DFT results

DFT-HSE06 gives half-Heusler titanium nickel stannide a computed bandgap of 0.60 eV.